Calculated properties

Pd₂CoFe(100) slab (I4/mmm), 7.5 Å film
functional: r2SCAN
work function: 4.6 eV

NbCr2Se6, sheet
functional: PBEsol
work function: 5.3 eV

TiPtAu, (001) film, about 8 Å thick (on the ordered crystal's own axes)
functional: LDA
work function: 5.4 eV

AlY₂(001) slab (Pnma), 14.1 Å film
functional: r2SCAN
work function: 3.4 eV